According to harmonic transition-state theory on rev-vdW-DF2, the reaction between adsorbed cyclo[C(CH(CH$_{3}$)$_{2}$)CHCHC(CH$_{3}$)(O)CHCH] and adsorbed O that yields adsorbed cyclo[C(C(CH$_{3}$)$_{2}$)CHCHC(CH$_{3}$)(O)CHCH] and OH on Ru(10$\bar{1}$1) (remark: this method missed its lab check on barriers; a lower path, on which other bonds change too, may exist; only an estimate, as no saddle converged) has a lg(k$_{f}$/s⁻¹) at 200 °C, site-normalised, unit coverages of -2.0, a lg(k$_{f}$/s⁻¹) at 300 °C, site-normalised, unit coverages of 0.6, a lg(k$_{f}$/s⁻¹) at 400 °C, site-normalised, unit coverages of 2.4 and a log10 of the reverse rate coefficient in s⁻¹ per surface site at 300 °C, for unit coverages of the reacting species of 1.8.

According to r2SCAN meta-GGA, silver incorporated on the tantalum sublattice (Ag$_{\mathrm{Ta}}$) in LiNbO3-type LiO$_{3}$Ta (remark: the spin is unsure) has a number of unpaired electrons (q = +4) of 2, a number of unpaired electrons (q = 0) of 0.0, a number of unpaired electrons (q = -1) of 1, a number of unpaired electrons (q = -2) of 2, a number of unpaired electrons (q = -3) of 1 and a number of unpaired electrons (q = -4) of 0.0.

At the DD-r2SCAN level, substitutional iron (Fe$_{\mathrm{Ge}}$) in diamond-cubic Ge (Fd$\bar{3}$m) (in its lowest form at each charge) shows a ΔV$_{rel}$ (q = -2, E$_{F}$ = E$_{V}$) of 2.7 Å^3, a ΔV$_{rel}$ (q = -2, E$_{F}$ = E$_{C}$) of -12.8 Å^3, a lowest (most negative or least positive) strain derivative of the formation energy among defect orientations, (001) biaxial tension, charge state -2, Fermi level at the valence band maximum of -26 meV/%, an upper bound over defect orientations of the formation energy change per unit tensile biaxial strain in the (001) plane, charge -2, Fermi level at VBM of 2 meV/%, a strain derivative of the defect formation energy for uniaxial stress along [110] (tensile strain positive), charge state -2, E$_{F}$ at the VBM, minimum over defect orientations of -13 meV/% and a max ∂E$_{form}$/∂ε for [110] uniaxial stress, tension positive, maximum taken over orientations, charge state q = -2, ε$_{F}$ = VBM of 1 meV/%.

At the HSE06 on r2SCAN geometries level, an In atom (bonded to 6 O; 3.87 Å from the defect) at an O vacancy with one H 2.1 Å away (charge -1; as H on metal; the missing O was bonded to 2 In and 1 Ga; the metals nearest to the vacant site are Ga at 1.5 Å, In at 1.7 Å, In at 2.3 Å, Ga at 3.8 Å and In at 3.9 Å) in amorphous In-Ga-Zn-O (In:Ga:Zn = 2:1:1) (remark: such values missed their lab check, which had only other elements; a learned potential made the glass; metals trap two of the electrons, and in HSE06 such forms are almost never as stable as charge +1) shows a C_Q (e²qQ/h) of ¹¹⁵In of 146 MHz.

According to HSE06 hybrid DFT, tungsten incorporated on the hafnium sublattice (W$_{\mathrm{Hf}}$) in zircon-type HfO$_{4}$Si (with the pure elements as reservoirs) (remark: a hybrid suits this metal reservoir poorly; not checked against measurements) has a formation energy for E$_{F}$ in the middle of the band gap of 7.04 eV, a preferred defect charge q with the electron chemical potential at mid-gap of 1 e, an E$_{f}$(q = +2, E$_{F}$ = E$_{VBM}$) of 0.83 eV, an E$_{f}$(q = +1, E$_{F}$ = E$_{VBM}$) of 3.42 eV, an E$_{f}$(q = 0, E$_{F}$ = E$_{VBM}$) of 7.45 eV and an E$_{f}$(q = -1, E$_{F}$ = E$_{VBM}$) of 12.87 eV.

At the r2SCAN meta-GGA level, silicon incorporated on the niobium sublattice (Si$_{\mathrm{Nb}}$) in N$_{3}$Nb$_{4}$ (I4/mmm) (the lowest of the inequivalent sites, rich limits set by the pure elements or spontaneous vacancies, ignoring other compounds) (remark: not checked against measurements) shows a Si impurity formation energy in the Nb-rich limit, referenced to bulk Si of 3.03 eV and a Si impurity formation energy in the N-rich limit, referenced to bulk Si of 1.40 eV.

At the PBEsol (partly with r2SCAN force constants) + T-matrix and Boltzmann transport level, a lithium interstitial defect (Li$_{\mathrm{i}}$) in rutile O$_{2}$Sn (P4$_{2}$/mnm) (charge +1, no free-carrier scattering, 1e20 defects/cm³, 300 K, relaxation-time approximation) (remark: the same calculation in r2SCAN missed its lab check on dopants that give free carriers; the defect's scattering is probably a little low) shows a frequency below which phonons contribute 50% of κ$_{L}$ of 2.8 THz and a phonon MFP Λ at κ$_{cum}$/κ$_{L}$ = 50% of 60 nm.

According to r2SCAN with HSE06 band edges + a polaron self-interaction correction, scandium incorporated on the zirconium sublattice (Sc$_{\mathrm{Zr}}$) in ordered Hf$_{0.5}$Zr$_{0.5}$O$_{2}$ (P2$_{1}$) (an ordered alloy) (remark: a charge may not be stable; such peaks were too low in GaN; this method missed its lab check on levels) has a vertical emission energy for radiative electron capture by the 0 state of 3.74 eV.

At the level of a mean-field microkinetic model on rev-vdW-DF2 (worse than guessing on published processes), the Ni$_{2}$Al$_{3}$ film grown by thermal ALD from sequential Ni(PF$_{3}$)$_{4}$ and AlH(CH$_{3}$)$_{2}$ exposures, in that order, on Al-terminated Ni$_{2}$Al$_{3}$(10$\bar{1}$1) (doses: 10 Pa for 2 s then 100 Pa for 10 s, with 5 s purges) (remark: this model missed its lab check; the cycles deposit an excess of the co-reactant's metal, with solid C favoured; the co-reactant alone keeps depositing its own metal) shows a net per-cycle Al growth at 300 °C of 950000 atoms/nm², a net per-cycle Ni growth at 300 °C of 0.00 atoms/nm², a net per-cycle Al growth at 400 °C of 2e+06 atoms/nm² and a net per-cycle Ni growth at 400 °C of 0.00 atoms/nm².

According to DD-PBE0 on HSE06 geometries, a defect pair of a fluorine interstitial defect and aluminum incorporated on the gallium sublattice (F$_{\mathrm{i}}$–Al$_{\mathrm{Ga}}$) in wurtzite GaN (charge 0, spin 1/2, about Cs symmetry, nucleus: N with 3 Ga at 1.88 to 1.94 Å and 1 F at 2.10 Å, with the most spin) (remark: this charge is never the stable one) has an isotropic ¹⁴N hfcc of 29.9 MHz, a ¹⁴N dipolar HFCC A$_{dip}$ (A∥ = A$_{iso}$ + 2A_dip) of 38.8 MHz, a ¹⁴N nuclear quadrupole coupling constant of 3.78 MHz and an integrated spin magnetization in the atom's Voronoi volume of 0.780 electrons.

At the PBEsol on HSE06 geometries level, a defect pair of germanium incorporated on the zirconium sublattice and gallium incorporated on the zirconium sublattice (Ge$_{\mathrm{Zr}}$–Ga$_{\mathrm{Zr}}$) in m-O$_{2}$Zr (charge 0, spin 1/2, about C1 symmetry, nucleus: Zr with 7 O at 2.07 to 2.24 Å, 3.89 Å from the atom with the most spin) (remark: a lower, rearranged state exists; the isotropic part lacks core polarization) shows an axial hyperfine parameter b of ⁹¹Zr (defined by A∥ = a + 2b) of -1.23 MHz.

At the HSE06 hybrid DFT level, P on Li's site in ferroelectric LiNbO3 (R3c) (remark: the host's gap is unsure) shows an E$_{CBM}$ - E(2+/+) of 0.69 eV and an E$_{CBM}$ - E(+/0) of 0.20 eV.

According to r2SCAN+rVV10, the band of the O-H stretch of hydrogen-bonded OH bonded to three Al (one mode per cell) at the reacting site before the step O-H* + HfCl4 → O-HfCl3* + HCl on amorphous Al$_{2}$O$_{3}$ slab bearing 7.2 OH per square nanometer of surface (1.1 nm² cell) (remark: not checked against measurements; one small patch, and a learned potential made the glass; other bonds also changed, which the equation doesn't show) has an infrared intensity per cell for polarization perpendicular to the surface of 4.1 km/mol.

At the r2SCAN ΔSCF level, an O atom (of a hydroxyl; neighbours Zn at 2.02 Å (which has 5 O), In at 2.17 Å (5 O), In at 2.54 Å (6 O); H at 1.007 Å; 1.01 Å from the defect) at interstitial H (charge -1; as a hydroxyl; nearest metals Zn at 2.3 Å, In at 2.6 Å, Ga at 2.8 Å, In at 2.9 Å and Zn at 3.0 Å) in amorphous In-Ga-Zn oxide (In:Ga:Zn = 5:1:3) (remark: a learned potential made the glass; it may ionize in a larger cell; metals trap two of the electrons, and in HSE06 such forms are almost never as stable as charge +1; without the cell's charged background, about 0.2 eV higher per unit of positive charge) shows a ΔE$_{B}$(O 1s) with respect to the pristine-film O average of 0.98 eV.

At the r2SCAN ΔSCF level, an O atom (bonded to 1 Si at 1.72 Å and 2 Al at 1.84 Å; bonded to the added Si; 3.9 Å into the amorphous Al2O3 from the electrode's outer plane) at Si on Al's site (2.9 Å into the amorphous Al2O3 from the electrode's outer plane) in a stack of amorphous Al$_{2}$O$_{3}$ film with TaN(001) top and bottom electrodes and 4.8 × 10¹⁴ cm⁻² of extra oxygen (remark: atoms' shifts narrowly missed their lab check; one small model of the interface; the stack has a lower, rebuilt form) shows a XPS binding-energy shift of O 1s from the same atom's defect-free value of 0.91 eV.

At the r2SCAN+rVV10 level, free-standing 2H-MoSe$_{2}$ monolayer with Pb at the Se site (remark: such values missed their lab check) shows an E(+/0) - E$_{VBM}$ of 0.13 eV, an E$_{CBM}$ - E(+/0) of 1.44 eV, a (+1/0) transition level referenced to vacuum of -5.45 eV, an E(0/-) - E$_{VBM}$ of 1.21 eV, an E$_{CBM}$ - E(0/-) of 0.36 eV and a (0/-1) transition level referenced to vacuum of -4.37 eV.

At the PBE0-D4//rev-vdW-DF2 level, the sublimation Ga2(CH2SiMe3)4(dmae)2(s) → Ga2(CH2SiMe3)4(dmae)2(g) (CH2SiMe3 has SMILES C[Si](C)(C)[CH2-]) (molecular crystal, space group C2/c, 2 formula units per primitive cell, hypothetical packing copied from the In analogue) (remark: the same calculation in rev-vdW-DF2 missed its lab check on differences between like compounds) shows a static energy of sublimation ΔE$_{sub}$, phonons and molecular vibrations excluded of 145.8 kJ mol⁻¹, an estimated sublimation enthalpy ΔH$_{sub}$ at 298 K (static ΔE$_{sub}$ − 2RT) of 140.8 kJ mol⁻¹ and a static sublimation energy (D4 dispersion term only) of 172.6 kJ mol⁻¹.

According to HSE06 on r2SCAN geometries, an In atom (bonded to 5 O at 2.09 to 2.21 Å) in amorphous In2O3 (defect-free, quenched sample 7) (remark: such values missed their lab check, which had only other elements; a learned potential made the glass) has a C_Q (e²qQ/h) of ¹¹⁵In of 202 MHz.

At the r2SCAN meta-GGA level, an O atom (bonded to 1 Ga and 2 Zn; 3.17 Å from the defect) at an O vacancy holding two H (charge 0; as two H on metals; the missing O was bonded to 1 Ga and 2 Zn; nearest metals Ga at 1.9 Å, Zn at 1.9 Å, Zn at 2.1 Å, Zn at 3.1 Å and Ga at 3.3 Å) in amorphous In-Ga-Zn-O (In:Ga:Zn = 1:1:2) (remark: not checked against measurements; a learned potential made the glass; with the core hole its sign may differ) shows an initial-state O 1s binding energy relative to the average for oxygen in the defect-free film of -0.18 eV and an initial-state chemical shift of the O 1s XPS binding energy from the same atom's defect-free value of 0.03 eV.

According to HSE06 + transition-state theory with r2SCAN prefactors, interstitial H in amorphous In-Sn-O with an In/Sn atomic ratio of 9/1 (153-atom sample no. 6) (remark: a learned potential made the glass; the activation energy is too high, to judge by measurements on In-Ga-Zn oxides) has a log10 of the defect diffusion coefficient in cm²/s for charge state +1 at 100 °C of -20.1, a log10 of the defect diffusion coefficient in cm²/s for charge state +1 at 200 °C of -16.1, a log10 of the defect diffusion coefficient in cm²/s for charge state +1 at 300 °C of -13.4 and a log10 of the defect diffusion coefficient in cm²/s for charge state +1 at 400 °C of -11.6.

At the PBEsol on HSE06 geometries level, a defect pair of an oxygen self-interstitial and silicon incorporated on the hafnium sublattice (O$_{\mathrm{i}}$–Si$_{\mathrm{Hf}}$) in o-HfO$_{2}$ (Pca2$_{1}$) (charge -1, spin 1/2, about C1 symmetry, nucleus: Hf with 7 O at 2.03 to 2.21 Å, 3.42 Å from the atom with the most spin) (remark: this charge is never the stable one; the electron may be partly the host's own) shows an integrated spin magnetization in the atom's Voronoi volume of 0.008 electrons.

According to RPBE on rescaled PBEsol geometries, the (301) surface of Ni (Fm-3m) (unreconstructed, vicinal to (100)) (remark: not checked against measurements) has an E$_{surf}$ of 2.11 J/m2. Experiment gives Ni (Fm-3m) a mean surface energy of 1.81 J/m² (at the melting point).

According to RPBE//rev-vdW-DF2, AlClI$_{2}$ adsorbed on the Al/Cu-terminated (101) surface of θ-CuAl$_{2}$ (remark: the same calculation in rev-vdW-DF2 missed its lab check on binding energies; some starts fell apart, so it may be short-lived) has a harmonic Gibbs free energy of adsorption at 10 Pa and 200 °C of 0.40 eV, a harmonic Gibbs free energy of adsorption at 10 Pa and 300 °C of 0.66 eV and a harmonic Gibbs free energy of adsorption at 10 Pa and 400 °C of 0.91 eV.

At the HSE06 hybrid DFT level, C_O-H complex near the a-Al$_{2}$O$_{3}$/a-In$_{3}$GaZn$_{2}$O$_{8}$ interface (0.3 Å into the amorphous Al2O3 from interface 1) (remark: one site in one model; one charge is only metastable; the glass itself may hold the carrier; the passivant doesn't stay bonded at the defect; includes a wider rearrangement of the stack; an unsure charge correction; its depth differs with its charge; this method missed its lab check) shows a thermodynamic transition level ε(+5/+3) relative to the valence band maximum of amorphous In$_{3}$GaZn$_{2}$O$_{8}$ of 2.89 eV.

At the RPBE level, GaSb (F-43m) (in compression along [111], other stresses relaxed) (remark: past the first instability in r2SCAN) shows a compressive Cauchy stress at a compressive strain of 16% of 11.4 GPa, a compressive Cauchy stress at a compressive strain of 17% of 11.7 GPa, a compressive Cauchy stress at a compressive strain of 18% of 11.7 GPa, a compressive Cauchy stress at a compressive strain of 19% of 11.5 GPa and a compressive Cauchy stress at a compressive strain of 20% of 10.7 GPa.

At the DD-r2SCAN level, a silicon self-interstitial (Si$_{\mathrm{i}}$) in diamond cubic Si (net spin 1 μB at charge +1 and 0 μB at charge 0, in a metastable form at charge 0) (remark: one charge is never the lowest (negative U); one vibration describes it poorly; such barriers missed their lab check, and real ones can be far lower) shows a Marcus barrier height for electron trapping at the defect with charge +1 of 0.02 eV and a Marcus-theory energy barrier to hole capture, initial charge 0 of 0.11 eV.

According to DD-r2SCAN, a defect pair of nitrogen incorporated on the oxygen sublattice and aluminum incorporated on the germanium sublattice (N$_{\mathrm{O}}$–Al$_{\mathrm{Ge}}$) in α-quartz GeO$_{2}$ (in its lowest form at each charge) (remark: depends on the cell's size; its two charges lie on unlike sites or axes; not checked against measurements) has a pressure dependence of the (+1/0) level above E$_{V}$, d(E$_{T}$ − E$_{V}$)/dP of 80 meV/GPa and a pressure dependence of the (+1/0) level depth below E$_{C}$, d(E$_{C}$ − E$_{T}$)/dP of -33 meV/GPa.

At the PBEsol on HSE06 geometries level, a defect pair of lithium incorporated on the gallium sublattice and carbon incorporated on the oxygen sublattice (Li$_{\mathrm{Ga}}$–C$_{\mathrm{O}}$) in monoclinic Ga$_{2}$O$_{3}$ (charge +1, spin 1/2, on the Ga site with 6 O at a mean 2.00 Å and the O site with 4 Ga at a mean 2.01 Å, about Cs symmetry, nucleus: Ga with 5 O at 1.91 to 2.00 Å, 3.41 Å from the atom with the most spin, mean of 2 alike) (remark: this charge is never the stable one) shows a nuclear quadrupole coupling constant (NQCC) of gallium-69 of 37.1 MHz and an integrated spin magnetization in the atom's Voronoi volume of 0.005 electrons.

At the r2SCAN+rVV10 level, the band of the symmetric Mo-Cl stretch of Cl bonded to Mo (one mode per cell) at the reacting site after the step O-H* + O-MoOCl3* → (O)2MoOCl2* + HCl (earlier: MoOCl4 binds at O-H and loses Cl as HCl) on amorphous SiO$_{2}$ slab bearing 4.1 OH per square nanometer of surface (1.5 nm² cell) (remark: not checked against measurements; one small patch, and a learned potential made the glass; the product may have lower forms; less sure, as it couples to atoms that were held) shows an infrared intensity per cell for polarization perpendicular to the surface of 0.3 km/mol.

According to scalar-relativistic CCSD(T), an isolated pair of neutral La and Pb atoms (lowest electronic state found, head-on collision, by centre-of-mass energy) (remark: not checked against measurements; lacks spin-orbit coupling, which matters here) has a r$_{min}$ at 1 eV of 2.286 angstrom, a r$_{min}$ at 30 eV of 1.670 angstrom and a r$_{min}$ at 100 eV of 1.340 angstrom.

At the r2SCAN+rVV10//rev-vdW-DF2 level, Ir(CH$_{2}$CHCH$_{2}$)$_{3}$(ads) on NH-precovered Ir(111) with a NH areal density of 3.7 × 10^14 cm⁻² (1.61 nm² cell) (remark: the same calculation in rev-vdW-DF2 missed its lab check on clean surfaces; the layer rearranges into a lower form than its reference; the search may have missed a lower arrangement of the layer) shows a surface binding energy of the adsorbate, E$_{b}$ (negative if bound) of -1.08 eV.

According to DFT-LDA, antipolar orthorhombic Pbca HfO$_{2}$ with cation fractions of 6.25% aluminum and 6.25% phosphorus (stress-free, one quasi-random Hf28Al2P2O64 cell) (remark: not checked against measurements) has a relative energy with respect to the monoclinic phase of 83.7 meV per formula unit.